{"compound": "EuGa2Te4", "space_group": "Cccm", "method": "r2SCAN+rVV10", "magnetic moment per atom [μ_B/atom]": 0.00}
{"compound": "V2AmRb3O8", "space_group": "P-3m1, #164", "method": "HSE06", "computed minimum direct band gap [eV]": 3.21}